According to r2SCAN+rVV10, reconstructed hydroxylated hexagonal La2O3(0001) (OH-terminated) with 2.5 OH/nm² replaced by Cl (1.20 nm² supercell) (remark: a rebuilt layer, which a real surface needn't reach) has a lowest unoccupied level of the slab's upper half (relative to vacuum) of -1.47 eV.